Calculated properties

| compound | symmetry | case | method | remark | enthalpy relative to the bcc phase [meV per atom] |
|---|---|---|---|---|---|
| Al | R-3m | at 5 GPa | HSE06 | doubtful: it includes the strain energy of another functional's geometry | -88.54 |
| Ar (argon) | Fm-3m | at p = 2 GPa | SCAN | doubtful: it includes the strain energy of another functional's geometry | -10.75 |